Computed values

| crystal | system | functional | remark | ⁶⁷Zn quadrupolar coupling constant C_Q [MHz] |
|---|---|---|---|---|
| low-density amorphous structure of InGaZnO₄ at 5.53 grams per cubic centimetre | Zn atom (bonded to 4 O; 3.11 Å from the defect) at an O vacancy (charge +2; the missing O was bonded to 1 Ga and 2 Zn; nearest metals Zn at 2.2 Å, Ga at 2.3 Å, Zn at 2.5 Å, Zn at 3.1 Å and Ga at 3.7 Å) | LAK on r²SCAN geometries | such values missed their lab check; a learned potential made the glass | 26.1 |